Q: What does HSE06 on r2SCAN geometries give for an O atom (bonded to 3 Ga; 3.11 Å from the defect) at an O vacancy holding one H (charge -1; as H on metal; the missing O was bonded to 1 In and 2 Ga; nearest metals Ga at 1.3 Å, Ga at 2.0 Å, In at 2.2 Å, Ga at 3.5 Å and Ga at 3.6 Å) in amorphous In-Ga-O with In:Ga = 1:5 (remark: such values missed their lab check; a learned potential made the glass; metals trap two of the electrons, and in HSE06 such forms are almost never as stable as charge +1)?
A: The ¹⁷O quadrupolar coupling constant C_Q is 5.58 MHz.

Task: estimate the DFT-PBEsol result for polar orthorhombic Hf0.5Zr0.5O2 (Pca2₁) with N on 3.12% of anion sites, charge-compensated by vacancies on 1.56% of O sites ((111) film at +2% biaxial strain, one quasi-random Hf16Zr16O61N2 cell) (remark: not checked against measurements).
Answer: direction-averaged clamped-strain static permittivity 26.8, static relative permittivity εr along the film normal at constant strain 24.8, mean high-frequency relative permittivity 5.40, κ along the long axis a (static, fixed strain) 23.0, b-axis static k value at fixed strain 28.5 and static dielectric constant along the polar c axis at fixed strain 28.9

Q: What does DFT-HSE06 give for the Pt_{Ga} defect in AlGaSb2 [P-4m2] (an ordered alloy)?
A: The nearest-neighbour distance dNN of Pt (neighbour: Sb), charge -2 is 2.58 Å and the off-centre displacement of the Pt atom at charge -2 is 0.07 Å.

Q: What does optB88-vdW//rev-vdW-DF2 give for Mo(N(CH3)2)4(NH3)* → Mo(N(CH3)2)4(NH2)* + H* on Mo/N-terminated β-Mo2N(001) (remark: the same calculation in rev-vdW-DF2 missed its lab check; the barrier may be far too high, as the path may not begin at the reactant's lowest pose; only an estimate, as no saddle converged)?
A: The activation barrier relative to the adsorbed reactant is 0.48 eV.

Task: estimate the DFT-r2SCAN result for a Ga atom (bonded to 5 O; 2.80 Å from the defect) at interstitial H (charge +1; as a hydroxyl; nearest metals Ga at 2.5 Å, Ga at 2.5 Å, Ga at 2.8 Å, Ga at 2.8 Å and In at 3.0 Å) in In-Ga-Zn oxide (amorphous, 1:4:1 metal atomic ratio) (remark: not checked against measurements; a learned potential made the glass; without the cell's charged background, about 0.2 eV higher per unit of positive charge; with the core hole its sign may differ).
Answer: initial-state ΔBE(Ga 1s) vs. the Ga mean in the defect-free film 0.06 eV and change in the atom's initial-state Ga 1s binding energy on introducing the defect 0.14 eV

Q: What does r2SCAN+rVV10 on r2SCAN geometries give for the recoil ejection of HfBr from the surface of monoclinic HfO2(-111) with a hydroxylated surface of 2.3 μ1-OH and 2.3 bridging OH per nm², in which 3.1 OH per nm² were replaced by Br (kick along the outward normal to the group HfBr as a whole with ligands that it shared with its neighbours, which has 5 Hf-O, 1 Hf-Br and 1 Br-Hf bonds to the surface and whose Hf lies 2.05 Å below the highest atom, 1.31 nm² cell at 0 K) (remark: not checked against measurements)?
A: The unrelaxed removal energy of neutral HfBr (all atoms fixed) is 21.57 eV.

Q: What does DFT-PBEsol give for grain-boundary diffusion of In along the (10-12)[1-210] symmetric tilt boundary of hcp Ru (remark: the same calculation in r2SCAN missed its lab check)?
A: The segregation energy, E_seg, with respect to the most stable bulk site in Ru (negative for attraction) is -0.70 eV.

Q: What does transition-state theory on r2SCAN+rVV10 with PBEsol's prefactor give for an isolated Mn adatom at a close-packed step edge of Rh(100) (remark: this method missed its lab check on barriers; the program warned about an electronic state; the slab's magnetism may be an artefact)?
A: The terrace hopping rate per path at 25 °C is 34 s⁻¹, the terrace hopping rate per path at 100 °C is 5500 s⁻¹, the terrace hopping rate per path at 250 °C is 1.9e+06 s⁻¹ and the terrace hopping rate per path at 400 °C is 4.6e+07 s⁻¹.

Q: What does LAK on r2SCAN geometries give for an O atom (bonded to 4 In; 3.87 Å from the defect) at an O vacancy (charge +2; the missing O was bonded to 1 In and 2 Ga; nearest metals Ga at 2.1 Å, Ga at 2.2 Å, In at 2.8 Å, In at 3.4 Å and In at 3.5 Å) in amorphous In-Ga-Zn oxide (In:Ga:Zn = 3:1:1) (remark: such values missed their lab check; a learned potential made the glass)?
A: The ¹⁷O quadrupolar coupling constant C_Q is 1.80 MHz.

Task: estimate the rev-vdW-DF2 result for the reaction MoF6* → MoF5* + F* on Si-terminated Mo3Si(110) precovered with 14.8 H per nm² (1.35 nm² cell) (remark: this method missed its lab check on clean surfaces' barriers; it binds differently on the clean surface).
Answer: ΔΔE_TS (covered − clean, each vs. gas phase) -0.08 eV

Task: estimate the DFT-r2SCAN result for H_i defect in amorphous In-Al-Zn oxide, cation ratio In:Al:Zn = 3:1:2 (mean over sites) (remark: a learned potential made the glass; not checked against measurements; in r2SCAN it would probably ionise first at some sites).
Answer: lowest saddle-point energy relative to the initial site for one H hop between metals, q = -1 0.74 eV

Q: What does DFT-HSE06 give for Se on N's site in beta-Si3N4 [P63/m] (charge -2, spin 1/2, on the N site with 3 Si at a mean 1.74 Å, about C1 symmetry, nucleus: Si with 4 N at 1.70 to 1.75 Å, 5.51 Å from the atom with the most spin) (remark: this charge is never the stable one; the isotropic part lacks core polarization)?
A: The ²⁹Si Fermi contact term is -15.4 MHz and the anisotropic ²⁹Si hyperfine constant b (A∥ = a + 2b) is -0.94 MHz.

Q: What does ωB97X-D3(BJ) give for the gas-phase protolysis Si(CH3)3(N(CH3)2) + CH3C(O)OH → Si(CH3)3(OC(CH3)(O)) + HN(CH3)2?
A: The Si–N bond distance (reacting bond, first reactant) is 1.74 Å, the first-reactant Mayer bond order for the Si–N bond that undergoes reaction is 1.07, the q(Si) (Hirshfeld, reactant 1) is 0.41 e, the internuclear distance of the reacting H–O bond in the second reactant is 0.97 Å and the MBO of the reacting H–O bond in reactant 2 is 0.95.

Q: What does RPBE on r2SCAN+rVV10 geometries give for a shorted capacitor of polar (Pca21) Hf0.5Zr0.5O2 (001) between W(110) electrodes (8 cation planes thick, ordered alloy, bcc W strained to fit the film, abrupt single-domain model, polarization counted from cubic fluorite, with Sr in place of all the outermost cations and 1 O removed for each outermost cation at its top interface, polarized toward the top interface) (remark: not checked against measurements; the film became distorted at an interface)?
A: The through-thickness electric field in the film (positive along P, negative against it) is 4.1 MV/cm.

Task: estimate the LDA on r2SCAN+rVV10 geometries result for the Mo/o-Hf0.5Zr0.5O2/Mo stack in short circuit ((001)-oriented Pca2_1 film, (110)-oriented metal) (8 cation planes thick, ordered alloy, bcc Mo strained to fit the film, abrupt single-domain model, polarization counted from cubic fluorite, with Ru in place of the metal of the electrode's first plane at its top interface, polarized toward the top interface) (remark: the same calculation in HSE06 missed its lab check; an electrode reconstructed).
Answer: electron barrier Φe at the interface with negative bound polarization charge 1.40 eV, electron Schottky barrier height with polarization pointing toward the interface 2.23 eV, depth of the valence-band maximum below the electrode Fermi level (P away from the interface) 2.61 eV and p-type Schottky barrier with polarisation pointing towards the interface 1.78 eV

Q: What does RPBE give for a single Cr adatom on clean NiSi(010) (Pnma setting with b as the shortest axis) (remark: the same calculation in r2SCAN+rVV10 missed its lab check on metal adatoms; the adatom is metastable, as it's lower once it enters or rearranges the surface; the thin slab distorts; the surface is metastable, as it has a lower form)?
A: The Eb of the adatom relative to the free atom (negative = bound) is -3.296 eV.

Q: What does r2SCAN on r2SCAN+rVV10 geometries give for the reaction Si-O + NH3 → Si-NH2 + H-O of one molecule with one Si-O bond in amorphous Si44O66 (SiOₓ, x = 1.5) (at one 1.62 Å bond picked as typical, with the attacked Si bonded to 3 O and 1 Si, and the leaving O to 2 Si at an angle of 150° to the bond) (remark: barely checked against measurements; the glass is a bond-switching model; probably about 0.2 eV too low, to judge by coupled cluster on molecules)?
A: The energy of the transition state with respect to the separated reactants (free molecule and glass) is 2.13 eV and the activation energy relative to the molecule's lowest-energy state next to the bond is 2.43 eV.

Task: estimate the DFT-r2SCAN result for titanium occupying nickel sites at a Σ7 (321)/[-111] symmetrical tilt boundary in NiAl with the CsCl structure (1.09 solute atoms per nm²).
Answer: minimum Ti-Ni internuclear distance 2.55 Å, minimum Ti-Al internuclear distance 2.57 Å and normal expansion relative to the clean grain boundary 0.07 Å

Q: What does r2SCAN on HSE06 geometries give for Hf on Al's site next to Zn on Al's site in wurtzite AlN [P63mc] (charge -1, spin 1/2, about Cs symmetry, nucleus: Al with 4 N at 1.87 to 1.90 Å, 5.28 Å from the atom with the most spin)?
A: The aluminum-27 nuclear quadrupole coupling eQV_zz/h is 1.96 MHz and the Voronoi atomic spin population ρ is 0.009 electrons.

Q: What does DFT-PBEsol give for Nb4 cluster adsorbed on the bare (100) surface of distorted cubic TaN (lowest heaped or upright form) (remark: a soft, vacancy-free slab, unlike the real crystal)?
A: The shortest Nb-Nb internuclear distance in the cluster is 2.54 Å, the shortest distance to a surface N atom is 2.04 Å, the cluster net charge from Bader analysis is 0.91 e, the Hirshfeld-partitioned net spin moment on the supported cluster is 2.0 μB and the E_adh, frozen free-cluster reference (positive = bound) is 8.24 eV.

Task: estimate the r2SCAN+rVV10 result for the reaction Ga-O-H* + SiH3(NiPr2) → Ga-O-SiH3* + HNiPr2 (next cycle's ligand exchange; following O-H* + GaMe3 → O-GaMe2* + CH4 and then O-GaMe2* + H2O → O-GaMe(OH)* + CH4 and then O-GaMe(OH)* + H2O → O-Ga(OH)2* + CH4; the grafted Ga is bonded to one O and one OH of the surface) on OH-terminated α-cristobalite SiO2(101) with 4.9 OH nm⁻² as single silanols (1.63 nm² cell) (remark: this method missed its lab check on barriers; a barrierless path may exist; the reference surface relaxed to a lower form; the starting fragment isn't quite the equation's).
Answer: activation barrier from an intermediate 0.78 eV, ETS relative to the separated reactants -0.29 eV, reverse energy barrier from the product state before desorption 0.71 eV and overall activation energy (maximum energy increase from any state to any later state, including desorption) 0.78 eV

Q: What does HSE06 on r2SCAN geometries give for an In atom (bonded to 6 O at 2.07 to 2.27 Å) in amorphous In-Zn oxide (In:Zn = 2:1) (defect-free, quenched sample 5) (remark: such values missed their lab check, which had only other elements; a learned potential made the glass)?
A: The indium-115 quadrupolar coupling C_Q is -238 MHz.

Task: estimate the optB86b-vdW on r2SCAN geometries result for vacancy-mediated Ag diffusion in V2N [P-31m] (on V's site, paired with a vacancy of V) (remark: not checked against measurements; activation energies built on it missed their lab check).
Answer: barrier to long-range 3D migration 2.74 eV and energy of the highest solute–vacancy exchange transition state above the lowest-energy solute–vacancy pair 1.42 eV

Q: What does PBEsol on HSE06 geometries give for the Ge_{Al}-Zr_{Al} associate in alpha-Al2O3 [R-3c] (charge -1, spin 1/2, about C3 symmetry, nucleus: Zr with 6 O at 2.01 to 2.18 Å, part of the defect, 2.68 Å from the atom with the most spin) (remark: the isotropic part lacks core polarization)?
A: The ⁹¹Zr anisotropic hyperfine coupling constant b (A∥ = a + 2b) is -9.05 MHz.